DFT results

With HSE06, we obtain for Bi substituting for Se in Cu2CdSnS2Se2 [Fmm2] (1 in 8) a substitutional energy of 2.1 eV.
Calculations on Li substituting for Cu in Ba2CuZnO4 [P4/mmm] (1 in 4) with r2SCAN yield a substitutional energy of -2.1 eV.
With r2SCAN+rVV10, we obtain for Bi substituting for As (site 1 of 3) in Ga5PAs3Sb [R3m] (1 in 12) a substitutional energy of 1.3 eV.
Calculations on an Ag-for-Au substitution (AgAu) (5-fold site) in Ba2Au3CuAs4 [C222, orthorhombic] (1 in every 9 substituted) with HSE06 yield a substitutional energy of 0.3 eV.
With HSE06, we obtain for a Sb-for-As substitution (SbAs) in BaRh2SnAs [I4mm, tetragonal] (1 in every 5 substituted) a substitutional energy of 0.6 eV.
Calculations on a Bi-for-Se substitution (BiSe) in Sr2Mn2OSe2F2 [I4/mmm, tetragonal] (1 in every 8 substituted) with r2SCAN+rVV10 (remark: doubtful: it includes the strain energy of another functional's geometry) yield a substitutional energy of 3.2 eV.
With PBEsol, we obtain for Al substituting for Cu in Pt7Cu [Fm-3m] (1 in 4) (remark: doubtful) a substitutional energy of -2.4 eV.
With PBEsol+D3(BJ), we obtain for a Sn-for-Al substitution (SnAl) in H6AlO4I [C2/c, monoclinic] (1 in every 4 substituted) (remark: doubtful: it includes the strain energy of another functional's geometry) a substitutional energy of 5.5 eV.
With r2SCAN, we obtain for a P-for-S substitution (PS) (next to 4 Sc) in Sc5AgS8 [I-4m2, tetragonal] (1 in every 16 substituted) a substitutional energy of 3.3 eV.
Calculations on a Ca-for-La substitution (CaLa) (next to 4 Fe and 10 Sn) in La3Fe2Sn7 [P2/m, monoclinic] (1 in every 6 substituted) with WC (remark: doubtful: it includes the strain energy of another functional's geometry) yield a substitutional energy of 0.7 eV.
Calculations on V substituting for Mo in Ta3Mo2 [I4/mmm] (1 in 10) with r2SCAN yield a substitutional energy of 0.5 eV.
Calculations on a Ga-for-Si substitution (GaSi) in Fe5B2Si [Fmmm, orthorhombic] (1 in every 4 substituted) with MACE-MPA-0 (machine-learned potential) yield a substitutional energy of 1.0 eV.
Calculations on a Pd-for-W substitution (PdW) in D019 WIr3 (1 in every 6 substituted) with HSE06 (remark: doubtful: it includes the strain energy of another functional's geometry) yield a substitutional energy of 2.1 eV.
Calculations on a Pd-for-Rh substitution (PdRh) in ZrRh3B [Pm-3m, cubic] (1 in every 24 substituted) with HSE06 (remark: doubtful: it includes the strain energy of another functional's geometry) yield a substitutional energy of 1.0 eV.
Calculations on Ga substituting for In in AuInSn [F-43m] (1 in 8) with LDA (remark: doubtful: it includes the strain energy of another functional's geometry) yield a substitutional energy of 0.1 eV.
Calculations on an As-for-S substitution (AsS) (site 3 of 3) in ordered PtS0.6SeTe0.4 [P3m1, trigonal] (1 in every 9 substituted) with r2SCAN+D3(BJ) yield a substitutional energy of 0.3 eV.